crystal & symmetry & case & functional & remark & isotropic ¹⁷⁷Hf hyperfine coupling a [MHz] & axial ¹⁷⁷Hf hyperfine coupling b (A∥ = a + 2b) [MHz] \\
\hline
monoclinic hafnium oxide & #14 & (Nb$_{\mathrm{Hf}}$–H$_{\mathrm{i}}$) defect complex, charge -1, spin 1/2, about C1 symmetry, nucleus: Hf with 7 O at 2.01 to 2.27 Å, 3.9 Å from the atom with the most spin & PBEsol on HSE06 geometries & hardly checked against measurements for such a metal; the isotropic part lacks core polarization & 7.10 & 0.45 \\